First-principles data

Crystal & Symmetry & System & Functional & Remark & Work function Φ [eV] \\
\hline
LaAu2 & - & (110) film, about 8 Å thick & GGA-PBEsol & - & 3.48 \\
strontium iridium silicide (SrIr$_{2}$Si$_{2}$) & - & (100)-oriented slab, approximately 8 Å thick, indexed in the ordered unit cell, with Ni on the outermost Ir sites & HSE & - & 3.80 \\
Fe-Pd-Ni compound Fe$_{4}$PdNi$_{5}$ & Pmmm, orthorhombic & (110) facet, 4.1 Å thick & GGA-PBEsol & - & 4.99 \\
tin platinum germanide (SnPtGe) & F$\bar{4}$3m, cubic & (110) facet, 11.0 Å thick & HISS & - & 4.78 \\
CrRh2 & P63/mmc & (10-10) surface, 9.2 Å film & r²SCAN & doubtful & 4.54 \\
titanium iridium germanide (Ti$_{2}$IrGe$_{2}$) & C2/m, monoclinic & (100) facet, 8.7 Å thick & r²SCAN & - & 4.39 \\
lanthanum palladium gallium silicide (LaPdGa$_{2}$Si) & Imm2, orthorhombic & (100) facet, 4.2 Å thick & r²SCAN & - & 3.89 \\
Ti-Cu compound Ti$_{3}$Cu$_{2}$ & I4/mmm, tetragonal & (110) facet, 8.7 Å thick & HSEsol & - & 4.41 \\
Sc-Ag-Zn-Ga compound Sc$_{4}$Ag$_{2}$ZnGa & R$\bar{3}$m, rhombohedral & (11$\bar{2}$0) facet, 4.7 Å thick & HISS & - & 3.74 \\
Hf$_{2}$Se$_{4}$Te$_{2}$Ti & - & two-dimensional crystal & GGA-PBEsol & doubtful & 5.06 \\
Sc-Pt-In compound Sc$_{4}$PtIn$_{3}$ & P4/mmm, tetragonal & (110) facet, 9.1 Å thick & HSE & - & 3.69 \\
Mg3PdZn & - & (110) film, about 9 Å thick (on the ordered crystal's own axes) & GGA-PBEsol & - & 3.56 \\